{"formula": "RbKCu6S4", "sg": "Cm", "xc": "PET-MAD-S 1.6 (machine-learned potential)", "transverse speed of sound in a polycrystal [km/s]": 2.131, "elastic Debye temperature [K]": 269.0}
{"formula": "monoclinic SnPbAl4O8", "sg": "Pm, monoclinic", "xc": "SevenNet-0+D3(BJ) (machine-learned potential)", "transverse speed of sound in a polycrystal [km/s]": 2.674, "elastic Debye temperature [K]": 365.7}
{"formula": "Ir2PdNi3Si3", "sg": "Amm2", "xc": "PET-OMat-S (machine-learned potential)", "transverse speed of sound in a polycrystal [km/s]": 2.639, "elastic Debye temperature [K]": 379.7}
{"formula": "YScGa2O6", "sg": "R3", "xc": "MACE-MPA-0 (machine-learned potential)", "transverse speed of sound in a polycrystal [km/s]": 3.554, "elastic Debye temperature [K]": 522.5}